Task: estimate the HSE06 on r²SCAN geometries result for an In atom (neighbours O at 2.09, 2.11, 2.14, 2.14 and 2.29 Å; nearest metal Ga at 3.08 Å; 3.02 Å from the defect) at an O vacancy (charge +1; the missing O was bonded to 1 Ga and 2 Zn; nearest metals Ga at 1.8 Å, Zn at 2.6 Å, Zn at 2.8 Å, In at 3.0 Å and Ga at 3.7 Å) in amorphous InGaZnO₄ with a low mass density of 4.75 g cm⁻³ (remark: a learned potential made the glass; this form is never the stable one in HSE06).
Answer: s-projected atomic spin population (PAW sphere) -0.001 electrons, on-site p spin magnetisation within the PAW radius -0.001 electrons and l = 2 spin population in the atom's PAW augmentation sphere 0.001 electrons